Computed values

compound	symmetry	case	method	remark	result
cuprite (cuprous oxide)	-	Ge_Cu defect, in the growth that favours it most, with chemical potentials relative to the elements of -2.31 eV for Ge and 0 eV for Cu	r2SCAN with HSE06 band edges	not checked against measurements	formation energy at the VBM for charge state +1 2.12 eV; formation energy at the VBM for charge state 0 3.58 eV; formation energy at the VBM for charge state -1 4.82 eV; midgap formation energy 3.14 eV
zinc-blende ZnSe	F-43m	Mg_i defect, in the growth that favours it most, with chemical potentials relative to the elements of -1.24 eV for Mg	r2SCAN with HSE06 band edges	a lower state may be missing; not checked against measurements	formation energy at the VBM for charge state +2 -0.87 eV; midgap formation energy 1.55 eV